r²SCAN ΔSCF on r²SCAN+rVV10 geometries gives an O atom (in C4H13N2O3Si; bonded to O and C) of the adsorbed product of the step O-SiH(NMe2)2* + O3 → O-SiH(NMe2)(NMeCH2-OOOH)* (earlier: SiH(NMe2)3 binds at O-H and loses NMe2 as HNMe2) on (101) face of alpha-cristobalite SiO2 carrying 4.9 hydroxyls per square nanometre as single silanols (coverage 0.61 per nm²) (remark: not checked against measurements; the product may have lower forms; less sure, as electrons probably drifted into a level that the hole pulls down) a core-level O 1s binding-energy shift (relative to O bonded to O in gaseous O3) of -2.85 eV and a final-state (screening) part of the O 1s shift (relative to O bonded to O in gaseous O3) of -1.78 eV. r²SCAN gives Re_i diffusion in TaN (No. 187) a Bader charge of Re (in the lowest state) of -0.24 e, a magnetic moment of Re (in the lowest state) of 0 μB, a relaxation volume (in the lowest state) of 26.1 Å³, a shortest Re-N distance (in the lowest state) of 1.84 Å and a shortest Re-Ta distance (in the lowest state) of 2.36 Å. r²SCAN+rVV10 gives a free-standing (001) film of 6 cation layers cut from polar orthorhombic (Pca21) Hf0.5Zr0.5O2 (polar axis c, Hf and Zr in alternate planes, with 1 H2O taken up on each face per 26 Å² cell, faces named by its polarization as cut) (remark: not checked against measurements; the film left that phase as it relaxed, and what it became depends on the search) an excess stress per face perpendicular to the cell's 5.04 Å edge (positive if tensile) of 3.11 N/m and a magnitude of the shear excess stress per face along the cell's 5.04 Å edge of 0.90 N/m. HSE gives Hf migration by the interstitial mechanism in cubic BAs (F-43m) (path: the lowest for long-range travel, charge +2) (remark: not checked against measurements) a lowest principal value of the saddle's elastic dipole less the ground state's orientation average (positive if it expands the crystal) of -20.1 eV, a middle principal value of the saddle's elastic dipole less the ground state's orientation average (positive if it expands the crystal) of -1.9 eV and a highest principal value of the saddle's elastic dipole less the ground state's orientation average (positive if it expands the crystal) of 30.2 eV. r²SCAN predicts that an O atom (bonded to 2 In and 1 Zn; 2.95 Å from the defect) at an O vacancy holding one H (charge -1; as H on metal; the missing O was bonded to 3 In; nearest metals In at 1.9 Å, In at 2.0 Å, In at 2.4 Å, In at 3.0 Å and Ga at 3.5 Å) in amorphous phase of In-Ga-Zn-O with 3:2:1 cation stoichiometry (remark: such values missed their lab check; a learned potential made the glass; metals trap two of the electrons, and in HSE06 such forms are almost never as stable as charge +1) has a quadrupole coupling C_Q of ¹⁷O of 4.37 MHz and a field-gradient asymmetry η of 0.21. HSE06 ΔSCF on r²SCAN+rVV10 geometries gives a surface Hf atom (bonded to 5 O, and to C of the adsorbate; 0.8 Å below the adsorbate-free surface's top heavy atom) beside intact adsorbed SiMe4 on clean monoclinic HfO2(001) surface (coverage 0.95 per nm²) (remark: its lab check passed, but had no case like this; the surface is metastable, as it has a lower form; its calibration, in a metal, may not carry over; less sure for a transition metal in a compound) a core-level Hf 4f7/2 binding energy (from the vacuum level of the adsorbate-free surface, calibrated to one measured line) of 22.25 eV. HSE06 on r²SCAN geometries gives heavily titanium-doped 4H-SiC (P6_3mc) with 1.56% carbon-site substitution (7.6×10²⁰ cm⁻³) (periodic array of neutral dopants, site beside 4 Si (quasi-cubic), at the undoped r2SCAN lattice, site symmetry m, no spin-orbit coupling) (remark: not checked against measurements) a shift on doping of the lowest level into which the conduction band edge splits of -0.037 eV, a spectral weight of the lowest level into which the conduction band edge splits of 56 %, a shift on doping of the second-lowest level into which the conduction band edge splits of 0.372 eV and a spectral weight of the second-lowest level into which the conduction band edge splits of 19 %. r²SCAN+rVV10 gives one NO molecule in amorphous As2Se3 (at one cell's lowest site, centred 2.7 Å from the nearest atom of the undisturbed glass, closest contact N to Se 2.91 Å, at rest) (remark: a learned potential made the glass; the search can miss sites where the gas takes an electron or reacts) a Bader charge of the molecule of -0.15 e, a share of the free molecule's spin that stays on it of 0.95, a bond length in the molecule of 1.175 Å, a largest displacement of an atom of the glass of 0.48 Å and a strain energy of the glass of 0.04 eV.